DFT results

## filled skutterudite Fe4EuP12, Co_Fe, 1/8 substitution
MACE-MPA-0 (machine-learned potential) results
substitution energy: -0.12 eV

## scrutinyite (lead dioxide), Al_Pb, 1/8 substitution
DFT-LDA results
remark: doubtful: it includes the strain energy of another functional's geometry
substitution energy: -3.45 eV

## TiPd2 (I4/mmm), Sb substituting for Pd, 1 in 18
MS0 results
remark: doubtful: it includes the strain energy of another functional's geometry
substitution energy: -0.67 eV

## AlIn2Zr (I4/mmm), Ga_Al, 1/9 substitution
PET-OMat-S (machine-learned potential) results
substitution energy: -0.15 eV

## delafossite CuAlO2 (R-3m), Tl substituting for Al, 1 in 16
N12 results
remark: doubtful: it includes the strain energy of another functional's geometry
substitution energy: 7.92 eV

## ZnCu2GeTe4 (I-4), Re_Cu (site 2 of 2), 1/8 substitution
optB88-vdW results
remark: doubtful: it includes the strain energy of another functional's geometry
substitution energy: 3.00 eV

## Sr2Au4AgGa3 (C222), Zn substituting for Ga (4-fold site), 1 in 9
HSE06 hybrid DFT results
remark: doubtful: it includes the strain energy of another functional's geometry
substitution energy: 0.20 eV

## cubic antiperovskite Ca3GeO (Pm-3m), Na substituting for Ca, 1 in 24
WC results
remark: doubtful: it includes the strain energy of another functional's geometry
substitution energy: 0.91 eV